CH$_3$CH$_2$I adsorbed on Ru(0001) precovered with 1.9 chd per nm², 1.59 nm² cell, chd: 1,3-cyclohexadiene by optB88-vdW//rev-vdW-DF2 (remark: the same calculation in rev-vdW-DF2 missed its lab check on clean surfaces) -> E$_{ads}$ (negative if bound) -1.34 eV
H$_2$ on Al/Ir-terminated IrAl(110) with 4.9 preadsorbed I atoms/nm², 1.02 nm² cell by r2SCAN+rVV10//rev-vdW-DF2 (remark: the same calculation in rev-vdW-DF2 missed its lab check on clean surfaces; it may split as it lands) -> E$_{ads}$ (negative if bound) -0.07 eV, ΔE$_{ads}$ relative to the clean surface (positive = weaker adsorption) -0.03 eV
TiF$_3$ on Si/Ti-terminated Ti$_5$Si$_3$(0001) by r2SCAN+rVV10//rev-vdW-DF2 (remark: the same calculation in rev-vdW-DF2 missed its lab check; run without spin, with rev-vdW-DF2's change with spin added; the program warned about an electronic state) -> E$_{ads}$ (negative if bound) -3.78 eV, energy of formation from Ti(s), HF(g) and H$_2$(g) -7.26 eV
HfCp(NMe2)3 adsorbed on fluorinated bixbyite Y2O3(111), with 3.1 bridging F per nm², coverage 0.52 per nm², intact by RPBE-D3//r2SCAN+rVV10 (remark: not checked against measurements) -> adsorption energy E$_{ads}$ (negative = exothermic) -1.35 eV
AlMe2(OiPr) adsorbed on bare β-Ga2O3(010), coverage 0.73 per nm², intact by rev-vdW-DF2//r2SCAN+rVV10 (remark: not checked against measurements; counts from the monomer, though the vapour can be largely dimers; the surface is metastable, as it has a lower form; at best metastable, as a reacted form is lower in r2SCAN+rVV10) -> adsorption energy E$_{ads}$ (negative = exothermic) -3.79 eV
AlH(CH3)2 adsorbed on Al/Ni-terminated NiAl(110) precovered with 3.0 (EtCp) per nm², 1.64 nm² cell by optB88-vdW//rev-vdW-DF2 (remark: the same calculation in rev-vdW-DF2 missed its lab check on clean surfaces) -> E$_{ads}$ (negative if bound) -1.28 eV
SiHCl$_3$ on Co/Si-terminated CoSi(100) in the presence of preadsorbed CO (3.4 × 10¹⁴ cm⁻²), 1.17 nm² cell by optB88-vdW//rev-vdW-DF2 (remark: the same calculation in rev-vdW-DF2 missed its lab check on clean surfaces; an adsorbed state may be short-lived) -> E$_{ads}$ (negative if bound) -1.50 eV
Mo(acac)3 adsorbate on the (110) face of Mo bearing an adlayer of 6.8 oxygen atoms per square nanometer, 1.75 nm² cell, acac: acetylacetonate by RPBE//rev-vdW-DF2 (remark: the same calculation in rev-vdW-DF2 missed its lab check on clean surfaces) -> E$_{ads}$ (negative if bound) 0.24 eV, ΔE$_{ads}$ relative to the clean surface (positive = weaker adsorption) 2.23 eV
SiHMe3 adsorbed on bare wurtzite ZnO(10-10), coverage 0.75 per nm², intact by ωB97M-V//r2SCAN+rVV10 (remark: not checked against measurements; at best metastable, as a reacted form is lower in r2SCAN+rVV10) -> adsorption energy E$_{ads}$ (negative = exothermic) -0.88 eV
ZrCpCl3 adsorbed on Al-terminated D023-ZrAl3(110) by optB88-vdW//rev-vdW-DF2 (remark: the same calculation in rev-vdW-DF2 missed its lab check) -> E$_{ads}$ (negative if bound) -1.66 eV, energy of formation from Zr(s), CH$_4$(g), HCl(g) and H$_2$(g) -1.53 eV
SiHCl3 adsorbed on Si-terminated tetragonal WSi2(112) precovered with 6.4 Br per nm², 1.24 nm² cell by r2SCAN+rVV10//rev-vdW-DF2 (remark: the same calculation in rev-vdW-DF2 missed its lab check on clean surfaces; the surface itself rearranges; the layer has a lower arrangement that the search missed) -> E$_{ads}$ (negative if bound) -0.40 eV, ΔE$_{ads}$ relative to the clean surface (positive = weaker adsorption) 0.02 eV
Rh(CH$_2$CHCH$_2$)(CO)$_2$ on Al/Rh-terminated RhAl(110) with 7.9 preadsorbed H atoms/nm², 1.01 nm² cell by r2SCAN+rVV10//rev-vdW-DF2 (remark: the same calculation in rev-vdW-DF2 missed its lab check on clean surfaces) -> E$_{ads}$ (negative if bound) -2.58 eV, ΔE$_{ads}$ relative to the clean surface (positive = weaker adsorption) 0.75 eV